First-principles data

Task: estimate the HSE06 result for YHfTiIr2 (space group F222).
Answer: calculated band gap 0.0 eV

Q: What does r2SCAN give for Y4SbS3 (space group I4/mmm, tetragonal)?
A: The ρ(300 K) is 41 μΩ·cm.